| crystal | symmetry | case | functional | result |
|---|---|---|---|---|
| MoCrPt$_6$ | P4/mmm, #123 | - | DFT-r2SCAN | reflectance (450 nm) 64 %; reflectance (550 nm) 63 %; reflectance (633 nm) 61 %; reflectance (650 nm) 62 % |
| La$_2$Rh$_6$As$_3$ | P$\bar{6}$2m, #189 | - | DFT-r2SCAN | magnetisation 0.051 T; spin polarisation at Fermi level 59 % |
| MgGa$_3$Sn | Pmmn, #59 | 119Sn Mössbauer parameters | DFT-r2SCAN | isomer shift against CaSnO3 or SnO2 (Sn) 2.80 mm/s; quadrupole splitting (Sn) 0.22 mm/s; field gradient Vzz (Sn) -2.60 ×10²¹ V/m²; field gradient's asymmetry (Sn) 0.08 |
| Mo$_6$RuGa | Pm$\bar{3}$, #200 | - | DFT-r2SCAN | volume 15.2 Å³ per atom |
| Pd$_5$Cu$_4$Al | P4/mmm, #123 | - | DFT-r2SCAN | permittivity at 633 nm (ε1) -10; permittivity at 633 nm (ε2) 17 |
| CaAu$_2$Zn$_9$ | I4$_1$/amd, #141 | - | DFT-r2SCAN | field gradient Vzz (Ca) 0.00 ×10²¹ V/m² |
| C$_{16}$H$_{11}$ClN$_2$OS$_2$ | P$\bar{1}$, #2 | - | r2SCAN+rVV10 | electrons per atom (filled shells, N 2p) 3.3; band centre from the valence band top (filled shells, N 2p) -3.89 eV; electrons per atom (filled shells, S 3p) 3.8; band centre from the valence band top (filled shells, S 3p) -3.26 eV; electrons per atom (filled shells, Cl 3p) 5.1; band centre from the valence band top (filled shells, Cl 3p) -2.94 eV |
| Y$_5$Mg$_3$ | P4/mmm, #123 | - | DFT-r2SCAN | electrons per atom (filled shells, Y 4d) 2.3; band centre from the Fermi level (filled shells, Y 4d) -1.01 eV |
| Sc$_4$Si$_2$C | C2/m, #12 | - | DFT-r2SCAN | volume 17.5 Å³ per atom |
| La2Pd4InGa3 | P-4m2 | - | DFT-r2SCAN | electrons per atom (filled shells, In 5s) 1.1; band centre from the Fermi level (filled shells, In 5s) -5.78 eV; electrons per atom (filled shells, In 5p) 2.0; band centre from the Fermi level (filled shells, In 5p) -2.79 eV; electrons per atom (filled shells, Ga 4s) 1.2; band centre from the Fermi level (filled shells, Ga 4s) -6.56 eV |
| Cu$_3$Au$_3$Ga | P6$_3$/m, #176 | - | DFT-r2SCAN | mean interband ε2 from 800 to 2500 nm 49 |
| V$_2$RuN | R3m, #160 | - | DFT-r2SCAN | states at the Fermi level 0.52 per eV per atom |